Calculated properties

At the HSE06 level, a nanosheet of Ag2HfCl6 shows an electron affinity of 3.78 eV.

According to LDA, a neutral oxygen vacancy defect (VO) (site 1 of 4) in Ga2Ti2O7 (space group P2_1/c) (44-atom supercell) has a calculated widest gap near the Fermi level of 2.307 eV and a calculated gap between filled and empty levels of 0.795 eV.

At the HSEsol level, Li substituting for Ga in IrPdCuGa (space group F-43m) (1 in 8) shows a density of states within about 0.4 eV of the Fermi level of 0.337 states/eV per atom.

At the r²SCAN level, a (110)-oriented surface of CrMn2Co (space group P4/mmm) (4.0-Å-thick slab) (remark: doubtful) shows a work function of 4.53 eV.

According to r²SCAN, Fe6Co3Ni3Pt2 (space group Amm2) has a density of states within about 0.4 eV of the Fermi level of 0.699 states/eV per atom, a spin polarisation near the Fermi level of -61.95 %, a largest spin moment on one atom of 3.138 μB and an energy of mixing from Fe3Co3Pt and Fe3Ni3Pt in the I4mm structure of 15.33 meV/atom.

At the PBEsol level, MgAuZn2 (space group I4/mmm) shows an elastic Debye temperature of 259.1 K.

According to MACE-MPA-0 (machine-learned potential), Mn6Ge2P (space group P-62m) has a formation energy of -0.29 eV/atom.

According to PBEsol, BaIrPtO6 (space group P312) has a density of states within about 0.4 eV of the Fermi level of 0.504 states/eV per atom, a spin polarisation near the Fermi level of -1.78 % and a largest spin moment on one atom of 0.775 μB.

According to LDA, a sheet of Zr3TaSe8 (space group R-3m) (1 layer) has a density of states within about 0.2 eV of the Fermi level of 0.361 states/eV per atom.

At the r²SCAN level, Sn substituting for Zr in ZrSi2 (space group C2/c) (1 in 10) shows a lattice constant a of 3.704 Å, a lattice constant b of 15.21 Å, a lattice constant c of 3.669 Å, a mean distance from the doped site to its 10 nearest neighbours of 2.924 Å and a change in volume per atom of 2.793 %.

At the r²SCAN level, a (001)-oriented surface of K4InBr5 (space group I4/m) (9.8-Å-thick slab) shows a calculated band gap of 3.46 eV.

At the r²SCAN level, a (100)-oriented surface of AuAg4In (space group C2/m) (17.3-Å-thick slab) shows a surface energy of 0.94 J/m2.

According to PBEsol, a molybdenum substitutional on zirconium (MoZr) in ZrCu5 (space group P6/mmm) (1 out of 6) has a density of states within about 0.4 eV of the Fermi level of 0.694 states/eV per atom.

At the BEEF-vdW level, a platinum substitutional on silver (PtAg) (next to 11 Ag and 1 Al) in Ag6Al (space group C2/m) (1 out of 24) (remark: doubtful: it includes the strain energy of another functional's geometry) shows a substitution energy of -0.40 eV.

At the PET-OMAD-S (machine-learned potential) level, the (110) surface of Pd3Te2 (space group Cmcm) (11.1 Å film) shows a surface energy of 0.79 J/m2.

At the MACE-MPA-0 (machine-learned potential) level, cubic antiperovskite Na3SeH shows a longitudinal speed of sound in a polycrystal of 4.235 km/s, a transverse speed of sound in a polycrystal of 2.776 km/s and an elastic Debye temperature of 340.8 K.